{"formula": "RuCu4Au4", "sg": "I4/mmm, No. 139", "xc": "HSE06", "electronic DOS in a window of about ±0.2 eV centered on the Fermi energy [states/eV per atom]": 0.376, "spin polarization around the Fermi energy [%]": -47.75, "maximum atom-resolved spin moment [μB]": 1.939}
{"formula": "MoPSb", "sg": "Cmc2_1, No. 36", "xc": "r²SCAN", "average volume per atom [A^3/atom]": 17.9}
{"formula": "Al2V3Mo2", "sg": "R-3m, No. 166", "xc": "MACE-MPA-0 (machine-learned potential)", "ΔEf [eV atom⁻¹]": -0.14}
{"formula": "Rb2TiBrCl5", "sg": "I4mm, No. 107", "case": "+2.25% uniaxial deformation along [110], cell otherwise fixed", "xc": "r²SCAN", "strain energy Es [meV per atom]": 0.488, "tension-positive uniaxial stress [GPa]": 0.466}
{"formula": "Cs2Hg2Br2I3Cl", "sg": "Pm", "case": "-0.8% uniaxial strain along [001]", "xc": "SevenNet-0 (machine-learned potential)", "remark": "doubtful: it relaxed to a cell whose proportions differ from the given one's by over 8%", "average volume per atom [A^3/atom]": 49.8}
{"formula": "Hf3Fe4Al", "sg": "R-3m, No. 166", "xc": "GGA-PBEsol", "average volume per atom [A^3/atom]": 14.0}
{"formula": "Ge3Bi2Te6", "sg": "R3m", "case": "at 6 GPa", "xc": "rVV10", "electronic DOS in a window of about ±0.4 eV centered on the Fermi energy [states/eV per atom]": 0.274}
{"formula": "CoAuSn2", "sg": "P-3m1", "xc": "r²SCAN", "theoretical band gap Eg [eV]": 0.00}
{"formula": "NaCdBr3", "sg": "R-3, No. 148", "xc": "HSE06", "theoretical band gap Eg [eV]": 4.22}
{"formula": "RbKCu2H4", "sg": "F-43m, No. 216", "xc": "GGA-PBEsol", "ΔEf [eV atom⁻¹]": -0.12}
{"formula": "LiZrCoPb", "sg": "P4_222, No. 93", "xc": "r2SCAN+rVV10", "total magnetic moment per atom [μ_B/atom]": 0.22}
{"formula": "BiTe2", "sg": "C2/m", "xc": "PET-OMat-S (machine-learned potential)", "average volume per atom [A^3/atom]": 35.7}